Calculated properties

crystal  system  theory  remark  result
OH-terminated amorphous HfO2 (6.7 OH nm⁻²)  reaction O-H* + HfCp(NMe2)3 → O-Hf(C5H5)(NMe2)2* + HNMe2 (HfCp(NMe2)3 = (cyclopentadienyl)tris(dimethylamido)hafnium) at a full inhibitor layer of methanethiol (bound by MeSH + OH* → CH3S* + H2O; 3.3 per nm²), 1.19 nm² cell  HSE06-D3(BJ)//r²SCAN+rVV10  not checked against measurements; a spectator ligand has slipped on or left its metal; one patch of a glass that a learned potential made  reaction energy (from the separated reactants to the adsorbed products) -0.64 eV
CH2CHCC(ad) → CHCHCC(ad) + H(ad) on β-Mo2N(001) (Mo/N-terminated)  -  optB88-vdW//rev-vdW-DF2  not checked against measurements; the program warned about an electronic state  reaction energy (each species adsorbed separately) 0.09 eV
surface reaction CoI(ads) → Co(ads) + I(ads) on Si-terminated CoSi2(111)  -  optB88-vdW//rev-vdW-DF2  this method puts whole depositions too far uphill  reaction energy (each species adsorbed separately) -0.01 eV
reaction Al(EtCp)Cl* → Al(EtCp)* + Cl* on Al/Ni-terminated NiAl(110)  -  RPBE//rev-vdW-DF2  this method puts whole depositions too far uphill  reaction energy (each species adsorbed separately) -0.03 eV
reaction HMe-amd* → Me-amd* + H* on Co/Si-terminated CoSi(100)  HMe-amd: N,N'-dimethylacetamidine, Me-amd: N,N'-dimethylacetamidinate  r²SCAN+rVV10//rev-vdW-DF2  not checked against measurements; the slab's lower magnetic state isn't used  reaction energy (each species adsorbed separately) -0.48 eV
surface reaction HCl* + O* → OH* + Cl* on the Al-terminated Al3Ti(110) surface  -  rev-vdW-DF2  not checked against measurements  reaction energy (each species adsorbed separately) -0.60 eV
CH2N(a) → CH2(a) + N(a) step on the C49-TiSi2(021) slab terminated by Si (bulk cell with a < c < b)  -  RPBE//rev-vdW-DF2  not checked against measurements  reaction energy (each species adsorbed separately) -0.57 eV
splitting of Ti(NH3)Br* into TiBr* + NH3* on the mixed nitrogen/titanium-terminated TiN(100) surface  -  optB88-vdW//rev-vdW-DF2  this method puts whole depositions too far uphill  reaction energy (each species adsorbed separately) 0.35 eV
the reaction Al(C2H5)3Cl* + ScCl2* → Al(C2H5)2Cl* + Sc(C2H5)Cl2* on Al/Sc-terminated Al3Sc(111)  -  rev-vdW-DF2  this method puts whole depositions too far uphill  reaction energy (each species adsorbed separately) -0.80 eV
the reaction Rh(C2H5)Cl2* → Rh(C2H4)Cl2* + H* on Rh(111)  -  rev-vdW-DF2  this method puts whole depositions too far uphill  reaction energy (each species adsorbed separately) -0.38 eV
*CH3CH2O → *CH3CHO + *H over Ru(0001)  -  rev-vdW-DF2  not checked against measurements  reaction energy (each species adsorbed separately) 0.01 eV
OH-terminated amorphous Al2O3 (7.2 OH nm⁻²)  reaction [C5H7O2]* + HfCl4 → Cl* + [C5H7O2]HfCl3* at a full inhibitor layer of acetylacetone (enol) (bound by Hacac + OH* → C5H7O2* + H2O; 3.6 per nm²), 1.11 nm² cell  r²SCAN+rVV10  not checked against measurements; a product has no bond to the surface, and might desorb; one patch of a glass that a learned potential made; the slab has a lower form  reaction energy (from the separated reactants to the adsorbed products) -1.87 eV
reaction MoHCp(CO)2* → MoCp(CO)2* + H* on Mo(110)  -  optB88-vdW//rev-vdW-DF2  this method puts whole depositions too far uphill  reaction energy (each species adsorbed separately) -0.37 eV
2×1-reconstructed Si(100) with both atoms of each dimer terminated by one H apiece  reaction RuCp2 → Ru(C5H5)* + C5H5* (with further changes of bonds, opening one of the surface's Si-Si bonds; RuCp2 = bis(cyclopentadienyl)ruthenium), 1.18 nm² cell  rev-vdW-DF2//r²SCAN+rVV10  not checked against measurements; other bonds change too  reaction energy (from the separated reactants to the adsorbed products) 1.41 eV
clean (110) surface of tungsten  reaction 2 SiC4H11O3* → SiC4H10O3* + C4H10 + SiH2O3* at a full inhibitor layer of butyltrihydroxysilane (bound by Si(nBu)(OH)3 → SiC4H11O3* + ½ H2; 5.4 per nm²), 1.48 nm² cell  RPBE//r²SCAN+rVV10  r2SCAN+rVV10 missed its lab check on layers' densities and losses; other bonds change too; the products may lie far above their lowest places  reaction energy (to the adsorbed products) -0.92 eV
OH-terminated amorphous SiO2 (4.1 OH nm⁻²)  reaction O-H* + Zr(NMe2)4 → O-Zr(NMe2)3* + HNMe2 (with further changes of bonds; Zr(NMe2)4 = tetrakis(dimethylamido)zirconium), 1.45 nm² cell  rev-vdW-DF2//r²SCAN+rVV10  not checked against measurements; one patch of a glass that a learned potential made; other bonds change too; the slab has a lower form  reaction energy (from the separated reactants to the adsorbed products) -3.14 eV; reaction energy (from the separated reactants to the separated products) -1.97 eV; desorption energy of the gaseous product 1.17 eV